amorphous mixed oxide of indium, gallium and zinc in the atomic proportions 5:1:6, O atom (neighbours Zn at 2.06 Å (which has 4 O), In at 2.09 Å (4 O), In at 2.12 Å (5 O); 2.04 Å from the defect) at an O vacancy (charge +2; the missing O was bonded to 4 In; nearest metals In at 1.8 Å, In at 2.2 Å, In at 2.2 Å, In at 2.8 Å and In at 3.6 Å)
functional: r2SCAN with a full core hole
remark: such values missed their lab check; a learned potential made the glass; includes a lasting rearrangement of the glass
shift of the onset of the O K-edge absorption (relative to the same atom without the defect): -0.93 eV
shift of the centroid of the O K-edge absorption (relative to the same atom without the defect): -0.39 eV

Nb2N (P-31m), Mo migration by the vacancy mechanism, on Nb's site, paired with a vacancy of Nb
functional: RPBE on r2SCAN geometries
remark: not checked against measurements; a lower path may be missing; activation energies built on it missed their lab check
migration barrier (within the (001) plane): 3.11 eV
top of the highest hop in which the guest moves (above the lowest guest-vacancy pair): 3.11 eV

amorphous HfO2 with 6.7 OH per nm², reaction SiMe3(OMe) → SiMe3* + OMe* (with further changes of bonds; SiMe3(OMe) = methoxytrimethylsilane), 1.19 nm² cell, gas at 10 Pa
functional: transition-state theory on ωB97M-V//r2SCAN+rVV10
remark: r2SCAN+rVV10 missed its lab check on sticking probabilities; a lower path may exist; one patch of a glass that a learned potential made; with estimated vibrations
log10 of the rate constant of the reaction from the adsorbed state in s⁻¹ (250 °C): -2.2

aqueous Zr-O scission with HCl as the etching species (Zr(OH)3-OZr(OH)3 cluster for ZrO2), 3 further explicit waters, etchant at 1 mol/L, its parts already together, a path on which the metal first binds the new group
functional: B3LYP-D4/C-PCM
remark: this method missed its lab check; the metal has fewer neighbors than in many solids, so may react far more easily than its film; the metal may hold too few waters; ωB97M-V's barriers on metals are below measured ones; forms with a further bridge, which can be much lower, were left out
Gibbs energy rise at 25 °C (between the two points that set ωB97M-V's barrier): 46.0 kJ/mol

Al7 In1 N8 (Cm), Cl in an interstitial position, an ordered alloy
functional: HSE06
remark: a lower state may be missing; this method missed its lab check
highest stable charge: 1 e
lowest stable charge: -1 e

Ti_Al substitution at the (112)[1-10] STGB in θ-CuAl2, 1.21 solute atoms per nm²
functional: PBEsol + Landauer transport
remark: the same calculation in r2SCAN missed its lab check on pure metals' clean boundaries; may include another fault beside the boundary; a lower structure may exist; may not be converged
specific resistance added to the clean boundary's: 0.228 fΩ m²
specific resistance: 0.744 fΩ m²
mean electron reflection probability: 43.3 %
Landauer conductance per area: 0.5827 ×10¹⁵ S/m²

transition state for the oxidative addition reaction Co(CO)2(NO) + CH3CH2I → Co(C2H5)I(CO)2(NO) in the gas phase, singlet path
functional: ωB97X-D3(BJ)
remark: spin-contaminated
magnitude of the imaginary frequency: 613 cm-1
total Hirshfeld charge on the first reactant's atoms: -0.05 e
magnitude of the net spin population on the first reactant's atoms: 0.20

Al(110) surface carrying 2.2 adsorbed nitrogen atoms per nm², with no termination before adsorption, reaction NH3(g) → N(surface) + 3/2 H2(g), 0.90 nm² cell
functional: r2SCAN+rVV10
remark: this method missed its lab check; a rebuilt layer, which a real surface needn't reach
mean reaction energy (from zero up to this coverage): -0.56 eV

WO(OH)Cl2/t-WSi2(112) (Si-terminated)
functional: optB88-vdW//rev-vdW-DF2
remark: the same calculation in rev-vdW-DF2 missed its lab check; the surface itself rearranges
formation energy (against W(s), HCl(g), H2O(g) and H2(g)): -3.67 eV

α-cristobalite SiO2(101) surface with a coverage of 4.9 F/nm², etch step (*O)2SiF2 + CH3F(g) → (*O)SiF3 + *OCH3 (CH3F breaking the Si-O back bond; once the site has reacted with 1 HF), 1.63 nm² cell
functional: HSE06-D3(BJ)//r2SCAN+rVV10 with a ωB97M-V cluster correction
remark: not checked against measurements
adsorption energy before reaction (negative if bound): -0.25 eV
reaction energy (from the separated reactants to the product): -0.27 eV

net reaction RhCl(PF3)2(g) + 2Al(CH3)3(g) = RhAl(s) + Al(CH3)2Cl(g) + 2PF3(g) + 4CH3(g)
functional: ωB97M(2) with measured sublimation enthalpies and rev-vdW-DF2's formation energy of the solid
remark: the same calculation in ωB97M-V missed its lab check
reaction enthalpy at 298 K: 3.48 eV

amorphous mixed oxide of indium, gallium and zinc in the atomic proportions 2:3:1, O atom (bonded to 3 In; 3.33 Å from the defect) at an O vacancy holding two H (charge 0; as two H on metals; the missing O was bonded to 2 In, 1 Ga and 1 Zn; nearest metals In at 1.8 Å, Ga at 2.1 Å, Zn at 2.4 Å, In at 2.4 Å and In at 3.4 Å)
functional: r2SCAN
remark: not checked against measurements; a learned potential made the glass; with the core hole its sign may differ
initial-state O 1s binding-energy shift (relative to its element's mean in the defect-free film): -0.81 eV
initial-state O 1s binding-energy shift (relative to the same atom without the defect): -0.07 eV

tin-alloyed rutile TiO2 containing 1 Sn in place of Ti per 8 formula units, (101) film clamped to the lattice of MoO2, space group P1, the ideal rutile cell's axes, single domain at 0 K and fixed strain
functional: PBEsol
remark: the same calculation in r2SCAN+rVV10 missed its lab check; for one orientation of the dopants; the cell is polar, so this may be a frozen ferroelectric's response; undoped rutile TiO2 comes out much too soft
lowest principal static permittivity: 70.0
middle principal static permittivity: 84.7
highest principal static permittivity: 138

freestanding ZrO2 membrane with (001) faces and 2 cation layers, derived from the antipolar orthorhombic Pbca polymorph, indexed on a 10.1 × 5.3 × 5.1 Å cell, bare
functional: one-shot HSE06 on r2SCAN+rVV10 orbitals and geometries
remark: not checked against measurements; the film left that phase as it relaxed, and what it became depends on the search; the k-mesh can miss a band edge
ionisation energy (mean of both faces): 8.28 eV
electron affinity (mean of both faces): 2.68 eV
calculated band gap (counting any surface states): 5.60 eV

Si-terminated fluorite NiSi2(111) with 8.0 C atoms per nm², deposited at random and annealed, mean of 2 samples, cut with its top layer 0.78 Å above the next (Ni) layer, 151 Å² surface cell
functional: r2SCAN + Boltzmann transport
remark: this method missed its lab check on pure metals
diffuseness 1 - p of electron scattering (share of drift momentum lost, 0 if specular): 0.744
added resistivity times thickness per surface of a thick film: 22.56 μΩ cm nm

deprotonation of [LaCl(H2O)7]²⁺ in water to give [LaCl(OH)(H2O)6]⁺ and H⁺
functional: r2SCAN-D4/SMD//B3LYP-D4 with 12 explicit outer waters
remark: the same calculation in ωB97M-V/SMD missed its lab check; the method's mean absolute error on like measurements is 2.6 log units; a species may have a lower form
pKa at 25 °C: 7.1